{"compound": "As1 Se2 Te1 Y4", "space_group": "P2/m", "method": "r2SCAN+rVV10", "colour CIELAB (L*)": 51, "colour CIELAB (a*)": 20, "colour CIELAB (b*)": 0.00, "colour CIELAB (C*)": 20}
{"compound": "In3 Mg3 Pt1", "space_group": "P63/mmc", "method": "r²SCAN", "colour CIELAB (L*)": 88, "colour CIELAB (a*)": 0.00, "colour CIELAB (b*)": -3, "colour CIELAB (C*)": 3}
{"compound": "Fe1 Ni3", "space_group": "Imm2", "method": "r²SCAN", "colour CIELAB (L*)": 84, "colour CIELAB (a*)": 0.00, "colour CIELAB (b*)": 3, "colour CIELAB (C*)": 3}
{"compound": "Ga1 Pd2 Pt6", "space_group": "P42/mnm", "method": "r²SCAN", "colour CIELAB (L*)": 86, "colour CIELAB (a*)": 1, "colour CIELAB (b*)": 4, "colour CIELAB (C*)": 4}
{"compound": "Al5 Ga1 Rh6", "space_group": "Cmmm", "method": "r²SCAN", "colour CIELAB (L*)": 72, "colour CIELAB (a*)": 2, "colour CIELAB (b*)": 1, "colour CIELAB (C*)": 2}
{"compound": "Hf3Nb2B6", "space_group": "Cmmm", "method": "r²SCAN", "colour CIELAB (L*)": 73, "colour CIELAB (a*)": -1, "colour CIELAB (b*)": -1, "colour CIELAB (C*)": 1}
{"compound": "Ag4 Ba1 Zn2", "space_group": "I4/mmm", "method": "r²SCAN", "colour CIELAB (L*)": 86, "colour CIELAB (a*)": -4, "colour CIELAB (b*)": 5, "colour CIELAB (C*)": 6}
{"compound": "CaLa3Ru", "space_group": "Pmmm", "method": "r²SCAN", "colour CIELAB (L*)": 77, "colour CIELAB (a*)": 0.00, "colour CIELAB (b*)": 3, "colour CIELAB (C*)": 3}
{"compound": "WC-type WN", "method": "r²SCAN", "colour CIELAB (L*)": 83, "colour CIELAB (a*)": 7, "colour CIELAB (b*)": 25, "colour CIELAB (C*)": 26}
{"compound": "Hf2 N6 Sc1 Ti3", "space_group": "C2/m", "method": "r²SCAN", "colour CIELAB (L*)": 85, "colour CIELAB (a*)": -2, "colour CIELAB (b*)": 46, "colour CIELAB (C*)": 46}
{"compound": "Au1 Pd6 Sb2", "space_group": "C2/m", "method": "r²SCAN", "colour CIELAB (L*)": 78, "colour CIELAB (a*)": 1, "colour CIELAB (b*)": 5, "colour CIELAB (C*)": 5}
{"compound": "B5 Mg1 Rh6", "space_group": "C2/m", "method": "r²SCAN", "colour CIELAB (L*)": 74, "colour CIELAB (a*)": -1, "colour CIELAB (b*)": 2, "colour CIELAB (C*)": 2}
{"compound": "Cr1 Mn2 V3", "space_group": "P4/mmm", "method": "r²SCAN", "colour CIELAB (L*)": 76, "colour CIELAB (a*)": 1, "colour CIELAB (b*)": -4, "colour CIELAB (C*)": 4}
{"compound": "Al6 Cu3 Ni1", "space_group": "P3m1", "method": "r²SCAN", "colour CIELAB (L*)": 79, "colour CIELAB (a*)": 0.00, "colour CIELAB (b*)": -3, "colour CIELAB (C*)": 3}
{"compound": "La1 Pt2 Zn3", "space_group": "P6/mmm", "method": "r²SCAN", "colour CIELAB (L*)": 80, "colour CIELAB (a*)": 3, "colour CIELAB (b*)": 15, "colour CIELAB (C*)": 15}
{"compound": "Au1 Cu1 Sr2", "space_group": "P21/m", "method": "r²SCAN", "colour CIELAB (L*)": 79, "colour CIELAB (a*)": -6, "colour CIELAB (b*)": 8, "colour CIELAB (C*)": 11}
{"compound": "La1 P1 Pd1", "space_group": "P-6m2", "method": "r²SCAN", "colour CIELAB (L*)": 74, "colour CIELAB (a*)": 7, "colour CIELAB (b*)": 5, "colour CIELAB (C*)": 8}
{"compound": "MnRh2As", "space_group": "Immm", "method": "r²SCAN", "colour CIELAB (L*)": 76, "colour CIELAB (a*)": 1, "colour CIELAB (b*)": 0.00, "colour CIELAB (C*)": 2}
{"compound": "Ba3 Rh3 Sn1", "space_group": "Cmcm", "method": "r²SCAN", "colour CIELAB (L*)": 76, "colour CIELAB (a*)": 0.00, "colour CIELAB (b*)": 1, "colour CIELAB (C*)": 1}
{"compound": "Ac4 Co3 Na1 O12", "space_group": "Im-3", "method": "r2SCAN+U", "colour CIELAB (L*)": 49, "colour CIELAB (a*)": -3, "colour CIELAB (b*)": -2, "colour CIELAB (C*)": 4}
{"compound": "Ga4 La3 Ni4", "space_group": "I-43m", "method": "r²SCAN", "colour CIELAB (L*)": 79, "colour CIELAB (a*)": -1, "colour CIELAB (b*)": 5, "colour CIELAB (C*)": 5}
{"compound": "Zr5Te4", "space_group": "I4/m", "method": "r²SCAN", "colour CIELAB (L*)": 71, "colour CIELAB (a*)": 4, "colour CIELAB (b*)": 6, "colour CIELAB (C*)": 7}
{"compound": "Au3 Ba4 Br1", "space_group": "Cmmm", "method": "r²SCAN", "colour CIELAB (L*)": 76, "colour CIELAB (a*)": 9, "colour CIELAB (b*)": 74, "colour CIELAB (C*)": 75}
{"compound": "Sb3 Se1 Y4", "space_group": "Cmmm", "method": "r2SCAN+rVV10", "colour CIELAB (L*)": 67, "colour CIELAB (a*)": -2, "colour CIELAB (b*)": 0.00, "colour CIELAB (C*)": 2}